DFT results

compound & space group & case & method & remark & result \\
\hline
vapour-phase ligand metathesis Si(CH$_{3}$)$_{3}$(N(CH$_{3}$)$_{2}$) + GeH$_{4}$ → SiH(CH$_{3}$)$_{3}$ + GeH$_{3}$N(CH$_{3}$)$_{2}$ & - & - & r²SCAN-D4//ωB97X-D3(BJ) & not checked against measurements & activation enthalpy at 298 K (from separated reactants, singlet path) 158.3 kJ/mol \\
H interstitial in amorphous SnO$_{2}$ & - & N = 156 atoms, sample 4, E$_{F}$ − E$_{CBM}$ = 0, with respect to ½H$_{2}$ & HSE06 (relaxed in HSE06) & a learned potential made the glass; not checked against measurements & formation energy at the most stable site (charge +1) -1.90 eV; formation energy at the most stable site (charge -1, counting only the hydride at -1) 0.37 eV \\
SiH$_{2}$Cl$_{2}$* → SiH$_{2}$Cl* + Cl* on Ni/Si-terminated NiSi(111) with 1.7 preadsorbed CH$_{2}$CHCH$_{2}$ per nm² & - & slab area 1.16 × 10⁻¹⁴ cm² per cell & RPBE//rev-vdW-DF2 & the saddle is mainly another motion than the bond's breaking; the clean surface's value is doubtful & energy of the transition state less that on the clean surface, both relative to the gas -0.13 eV \\
ruthenium monosilicide & Pm$\bar{3}$m & Re in solid solution, rich limits from the elemental reference phases or the onset of spontaneous vacancy formation, neglecting secondary compound phases & r2SCAN meta-GGA & this method missed its lab check; may not be converged with the cell's size; this route is in doubt & equilibrium activation energy of diffusion by Si vacancies, from its most stable site (Ru-rich) 5.67 eV; equilibrium activation energy of diffusion by Si vacancies, from its most stable site (Si-rich) 6.48 eV \\
Ru(0001), with a full layer of H in fcc hollows & - & C atom (bonded to H and C, and to 2 Ru of the surface) of intact adsorbed C2H2, coverage 0.99 per nm² & r²SCAN ΔSCF on r²SCAN+rVV10 geometries & at best metastable, as a reacted form is lower; a bond of the surface opens & core-level C 1s binding energy (from the Fermi level, calibrated to one measured line) 283.59 eV \\
reaction Ni(tmeda)Cl2* → Ni(CH3N(CH2)CH2CH2N(CH3)CH3)Cl2* + H* on Al/Ni-terminated NiAl(110) precovered with 21.9 Ni per nm² & - & 1.64 nm² cell, tmeda: tetramethylethylenediamine & harmonic transition-state theory on rev-vdW-DF2 & this method missed its lab check on clean surfaces' barriers; the program warned about an electronic state; may be too fast, as any rise to the separated fragments isn't counted & log10 of the reaction probability per collision from the gas (300 °C) 0.0 \\
surface reaction SiH$_{3}$N(CH$_{3}$)$_{2}$* → SiH$_{2}$N(CH$_{3}$)$_{2}$* + H* on silicon-terminated NiSi$_{2}$(111) precovered with 3.5 N(CH$_{3}$)$_{2}$/nm² & - & slab area 1.15 × 10⁻¹⁴ cm² per cell & rev-vdW-DF2 & - & Si-H distance in the transition state (breaking bond) 1.75 Å; magnitude of the transition state's imaginary frequency (rigid slab) 304 cm-1; net Bader charge on the adsorbate in the transition state -0.28 e; zero-point correction to the forward barrier -0.06 eV \\
As_W in free-standing monolayer 2H-WSe$_{2}$ & - & - & dielectric-dependent range-separated hybrid r²SCAN & a charge is only barely stable; such values missed their lab check & transition level above valence band (-1/-2) 2.51 eV; transition level below conduction band (-1/-2) 0.07 eV; transition level relative to the vacuum level (-1/-2) -3.26 eV \\